Calculated properties

InBiSb₄Te₉, 2D sheet, biaxial strain ε∥ = -1.6% by DFT-PBE -> electron band mass 0.48 m_0
GeS [Fm-3m] by PET-MAD-S 1.6 (machine-learned potential) (remark: doubtful: it includes the strain energy of another functional's geometry) -> formation energy from the elements -0.16 eV per atom; vs experiment: GeS (orthorhombic, Pnma): formation enthalpy = -69 kJ/mol
SnSi₂CGe₂ [I-4m2] by DFT (LDA) (remark: doubtful) -> density of states N(E) averaged over approximately EF ± 0.2 eV 0.324 states/eV per atom
GaAuTe₂ [P3m1], +2% biaxial (0001) strain at constant perpendicular cell length by optB88-vdW (remark: doubtful) -> Fermi velocity averaged over the Fermi surface 3.536 10⁵ m/s
Bi₂PrO₄I [P4/mmm], at 4 GPa by DFT-PBEsol -> density of states N(E) averaged over approximately EF ± 0.2 eV 1.046 states/eV per atom, spin polarisation near the Fermi level 97.22 %, largest local magnetic moment (spin contribution) 1.765 Bohr magnetons
SnAuCuPd [Pmm2], biaxially strained by -3.6% in the (100) plane by RPBE -> density of states N(E) averaged over approximately EF ± 0.2 eV 0.351 states/eV per atom
B2 AgMg [Pm-3m], biaxially strained by +1.5% in the (001) plane by DFT-PBEsol -> computed band gap Eg 0.00 eV; vs experiment: unstrained AgMg (Pm-3m): band gap = 0 eV (metallic, no gap)
MgCo6Si4Ge2 [P3m1], -2% biaxial strain in the (0001) plane by DFT-PBEsol -> a 4.798 Å, lattice parameter c 7.532 Å, volumetric mass density 7.027 g/cc, average nearest-neighbor distance 2.352 Å, minimum distance from Ge to its nearest neighbors 2.363 Å, longest Ge bond length in the first coordination shell 2.558 Å